formula & space group & system & functional & result \\
\hline
tetragonal Mg$_8$In & I4/mmm & point defect N$_{i}^{×}$, 27-atom cell & r2SCAN meta-GGA & density of states within about 0.4 eV of the Fermi energy 0.377 states/eV per atom \\
AuN2Se & P-1 & - & HSE06+D3(BJ) & V/N 22.8 A^3/atom \\